First-principles data

r2SCAN+rVV10 with HSE06 band edges gives Pnma SnS(100) on P63/mmc MoTe2(0001) a valence-band offset (film minus the substrate) of 0.364 eV and a conduction-band offset (film minus the substrate) of 0.384 eV. PBEsol gives magnesium niobium oxide (MgNb2O4) in Pnnm a shear modulus G of 119 GPa and a modulus of elasticity of 291 GPa. r2SCAN gives the (10-10) surface of zirconium(III) nitride in P6_3/mmc a surface formation energy of 2.09 J/m². HSE06 with spin–orbit coupling predicts that AlGaN (6.25% Al)/AlN on a (0001) AlN substrate has a conduction-band offset (second layer minus the first layer) of 1.35 eV, a calculated band gap of the first layer of 3.45 eV and a calculated band gap of the second layer of 5.64 eV. r2SCAN+rVV10 predicts that the Fm-3m NaF (100)/R-3m RbYS2 (11-20) interface has a work of separation of 0.486 J/m², a shortest nearest-neighbour distance across the interface of 2.30 Å and an interface dipole potential step ΔV of -1.34 eV. r2SCAN with hybrid band edges predicts that amorphous LaLuO3 on 4H-SiC (remark: a learned potential made the glass) has a valence band discontinuity (barrier for holes) of 2.04 eV. HSE06 with spin–orbit coupling predicts that CdTe/MgSeTe (68.75% Te) on a (001) CdTe substrate has a conduction-band offset (second layer minus the first layer) of 0.769 eV, a valence-band offset (first layer minus the second layer) of 0.610 eV, a calculated band gap of the first layer of 1.27 eV and a calculated band gap of the second layer of 2.65 eV. r2SCAN+rVV10 with HSE06 band edges gives a Fm-3m SrF2 (110)/R-3m Ba3V2O8 (01-12) heterostructure a valence-band offset (film minus the substrate) of -2.38 eV and a conduction-band offset (film minus the substrate) of 1.35 eV. r2SCAN+rVV10 with HSE06 band edges predicts that a P-3m1 MgI2 (0001)/P-3m1 CaMg2As2 (0001) heterostructure, fit 2 has a valence-band offset (film minus the substrate) of -3.24 eV and a conduction-band offset (film minus the substrate) of -0.941 eV. r2SCAN+rVV10 gives the Fm-3m NbN (100)/P-3m1 Sb2Te (0001) interface a work of separation of 0.802 J/m², a shortest nearest-neighbour distance across the interface of 2.89 Å and a contact potential difference of -1.27 eV. r2SCAN+rVV10 predicts that I4/mmm ZrH2(112) on P63mc AlN(11-20) has a shortest nearest-neighbour distance across the interface of 1.81 Å and an interface dipole potential step ΔV of -0.320 eV. r2SCAN+rVV10 gives P42/mnm RuO2(100) on Fm-3m CeO2(110) (remark: this method failed a lab check: work of separation) a work of separation of 0.983 J/m². r2SCAN+rVV10 gives Pm-3m ScPt3(100) on R3m CsGeI3(11-20) a shortest nearest-neighbour distance across the interface of 2.31 Å and an interface dipole potential step ΔV of -0.469 eV. r2SCAN+rVV10 predicts that the Fm-3m NaBr (100)/Fm-3m RbH (100) interface, fit 2 has a work of separation of 0.174 J/m², a shortest nearest-neighbour distance across the interface of 2.31 Å and an interface dipole potential step ΔV of 0.958 eV. r2SCAN+rVV10 gives the Pnnm Zr2Se (100)/F-43m ZnS (110) interface (remark: this method failed a lab check: work of separation) a work of separation of 1.36 J/m². r2SCAN with HSE06 band edges predicts that RhGe deposited on In2AsP (110) (remark: this method failed a lab check: a barrier's change between two contacts on one III–V crystal; this method failed a lab check: a barrier's change between two nitrides or other such compounds on Si or Ge) has an n-type Schottky barrier of 0.0236 eV and a p-type Schottky barrier of 0.727 eV.